Computed values

Calculations on the dissociation of adsorbed RuCl2(CO) into adsorbed RuCl(CO) and Cl on Ru(0001) with rev-vdW-DF2 (remark: the saddle is mainly another motion than the bond's breaking) yield a transition-state Ru–Cl bond length for the bond being broken of 2.47 Å, a ν_imag of the transition state (magnitude, slab frozen) of 47 1/cm, a Bader charge on the adsorbate in the transition state (net) of -1.07 e and a ΔE_ZPE‡ for the forward reaction of -0.01 eV.
With rev-vdW-DF2, we obtain for dissociation of adsorbed RuCl2 into RuCl* and Cl* on Al-terminated RuAl(100) a transition-state Ru–Cl bond length for the bond being broken of 3.13 Å, a ν_imag of the transition state (magnitude, slab frozen) of 68 1/cm, a Bader charge on the adsorbate in the transition state (net) of -3.03 e and a ΔE_ZPE‡ for the forward reaction of -0.02 eV.